formula, symmetry, case, experiment, theory, remark, result
ordered Al₀.₅In₀.₅N, P4̄m2, using the AlGaN₂ cell parameters, -, PBE, -, harmonic average of the effective mass of holes over crystal directions 0.461 m0
ordered Hf₀.₅Ti₀.₅O₂, I4̄m2, "ε_biax = +1.5% in the (110) plane, all other strains zero", -, SCAN, doubtful, harmonic average of the effective mass of holes over crystal directions 2.696 m0
GeSiN₂O, Cc, +1% uniaxial deformation along [010], -, PBEsol, doubtful, harmonic average of the effective mass of holes over crystal directions 4.794 m0
titanium dioxide, Fd3̄m, -1.5% isotropic strain within the (110) plane, "unstrained TiO2 (anatase, I41/amd): hole mass = 0.8 m_e (298 K)", GFN1-xTB (tight binding), doubtful, harmonic average of the effective mass of holes over crystal directions 2.270 m0
SnMgSiGeN₄, Cm, "ε_biax = +2% in the (001) plane, all other strains zero", -, r²SCAN, doubtful, harmonic average of the effective mass of holes over crystal directions 0.683 m0
PbZnSSe, P3m1, +0.75% uniaxial deformation along [11̄00], -, vdW-DF2, doubtful: the gap is so narrow that the bands may be inverted, harmonic average of the effective mass of holes over crystal directions 0.312 m0
Li₃InAs₂Mo₂O₁₄, P1̄, -, -, r²SCAN, doubtful, harmonic average of the effective mass of holes over crystal directions 3.233 m0
MgLaAlO₄, I4mm, -, -, PBE, -, harmonic average of the effective mass of holes over crystal directions 1.766 m0
zinc blende ZnS, -, +0.8% uniaxial deformation along [001], "unstrained ZnS (zincblende, F-43m): hole mass = 0.59 m_e (300 K)", PBE, -, harmonic average of the effective mass of holes over crystal directions 0.363 m0; E_strain 0.188 meV atom⁻¹; stress along the uniaxial loading direction (positive for tension) 0.458 GPa
alpha-sodium metavanadate, -, +0.5% isotropic strain within the (100) plane, -, PBEsol, doubtful, harmonic average of the effective mass of holes over crystal directions 4.342 m0
Ge₈S₂Se₅Te, Pm, +1% uniaxial deformation along [100], -, LDA, -, harmonic average of the effective mass of holes over crystal directions 0.421 m0
HfTi₂GeO₈, Imm2, using the HfSn₂GeO₈ cell parameters, -, GLLB-SC, -, harmonic average of the effective mass of holes over crystal directions 2.474 m0
cubic lithium antimonide, -, -2.4% isotropic strain within the (111) plane, -, GLLB-SC, -, harmonic average of the effective mass of holes over crystal directions 0.318 m0
ordered GaSe₀.₅S₀.₅, R3m, -, -, PBE+D3(BJ), -, harmonic average of the effective mass of holes over crystal directions 0.301 m0
ordered AgCl₀.₂₅I₀.₇₅, P3m1, -, -, PBE+D3(BJ), -, harmonic average of the effective mass of holes over crystal directions 0.658 m0
RbLiTa₂O₆, Fm3̄m, at p = 2.5 GPa, -, AM05, doubtful, harmonic average of the effective mass of holes over crystal directions 1.463 m0
ordered Zr₀.₅Ti₀.₅O₂, I4₁/amd, "ε_biax = +1.5% in the (100) plane, all other strains zero", -, LDA, -, harmonic average of the effective mass of holes over crystal directions 2.977 m0
InGaAl₂Sb₄, P4̄m2, -, -, LDA, -, harmonic average of the effective mass of holes over crystal directions 0.099 m0; GH 29.80 GPa; polycrystalline Young's modulus (Hill) 75.47 GPa; C11 99.35 GPa; C12 22.61 GPa
ZnIn₂SiO₆, R3̄, +3% isotropic strain within the (0001) plane, -, PBEsol, doubtful, harmonic average of the effective mass of holes over crystal directions 1.394 m0
ordered Hf₀.₂₅Zr₀.₇₅O₂, P4̄m2, -2.4% isotropic strain within the (001) plane, -, rSCAN, doubtful, harmonic average of the effective mass of holes over crystal directions 1.191 m0
LuAlS₃, C2/m, -, -, PBE, -, harmonic average of the effective mass of holes over crystal directions 0.552 m0
Y₂TaNbO₈, C2, "ε_biax = +2% in the (001) plane, all other strains zero", -, PBE, -, harmonic average of the effective mass of holes over crystal directions 1.857 m0
ScSi2NbO8, I-4m2, -, -, LAK, -, harmonic average of the effective mass of holes over crystal directions 2.480 m0
Bi₂Sb₂Se₃STe₂, R3m, -, -, LDA, -, harmonic average of the effective mass of holes over crystal directions 0.112 m0; ΔE vs. Pm order -0.990 meV atom⁻¹
Mg₂ZrTiO₆, I4/m, -, -, PBE, doubtful, harmonic average of the effective mass of holes over crystal directions 0.757 m0
TiRuTe, F4̄3m, "ε_biax = +4.5% in the (111) plane, all other strains zero", -, rSCAN, -, harmonic average of the effective mass of holes over crystal directions 0.512 m0; E_strain 74.22 meV atom⁻¹; mean in-plane stress (negative in compression) 12.46 GPa
In6CrO12, R-3, -, -, SCAN, -, harmonic average of the effective mass of holes over crystal directions 5.700 m0
ordered Sn₀.₅Si₀.₅O₂, I4₁md, -, -, BLYP, -, harmonic average of the effective mass of holes over crystal directions 1.427 m0
ordered Ge₁.₅Si₁.₅N₄, C2, using the Zr₃Si₃N₈ cell parameters, -, r²SCAN, doubtful, harmonic average of the effective mass of holes over crystal directions 1.430 m0
RbCaBr₂I, Pmma, -, -, PBE, doubtful, harmonic average of the effective mass of holes over crystal directions 1.080 m0
SiCO4, P21, -, -, PBEsol, -, harmonic average of the effective mass of holes over crystal directions 2.507 m0; GH 66.82 GPa; polycrystalline Young's modulus (Hill) 145.6 GPa
W₃MoS₄Se₄, P3m1, +2.4% uniaxial deformation along [11̄00], -, GFN1-xTB (tight binding), doubtful, harmonic average of the effective mass of holes over crystal directions 1.279 m0